Simulation summary

α-cristobalite SiO$_2$(101) at a coverage of 4.9 NH$_2$ nm⁻², band of the N-C stretch of CH2 bonded to C and N (mixed with the N-C stretch of CH3 bonded to N; 2 modes per cell) at the reacting site after the step N-H* + Hf(NEtMe)4 → N-Hf(NEtMe)3* + HNEtMe, 1.6 nm² surface cell by PBEsol (remark: not checked against measurements; one of several forms of this termination; the product may have lower forms; rough, from few k-points) => in-plane IR intensity per cell (x + y) 51 km/mol